DFT results

- D03-ordered AlFe$_{3}$, (110) facet, film 8.1 angstroms in thickness: DFT (LDA) (remark: doubtful: it includes the strain energy of another functional's geometry) E$_{surf}$ 2.69 J m⁻²
- CuO$_{4}$Sr$_{2}$ in #139, (001) facet, film 12.2 angstroms in thickness: SevenNet-l3i5 (machine-learned potential) E$_{surf}$ 0.45 J m⁻²
- rock-salt CNb, (001) facet, film 6.7 angstroms in thickness: PET-OMat-S (machine-learned potential) E$_{surf}$ 1.16 J m⁻² [observed: CNb (Fm-3m): mean surface energy = 2.35 J/m²]
- MnP-type CoP, (001) facet, film 5.5 angstroms in thickness: DFT-PBEsol E$_{surf}$ 1.92 J m⁻²
- Pb2STe in R-3m, (11-20) surface, 8.9 Å film: DFT (LDA) (remark: doubtful: it includes the strain energy of another functional's geometry) E$_{surf}$ 0.49 J m⁻²
- Cu$_{4}$NbTi in #38, (110) facet, film 3.8 angstroms in thickness: DFT-PBEsol E$_{surf}$ 2.08 J m⁻²
- sudburyite (PdSb) in #194, (11-20) facet, film 8.1 angstroms in thickness: DFT (LDA) E$_{surf}$ 1.03 J m⁻²
- K in #229, (001) facet, film 10.4 angstroms in thickness: DFT (LDA) E$_{surf}$ 0.28 J m⁻² [observed: K (bcc, Im-3m): mean surface energy = 0.149 J/m²]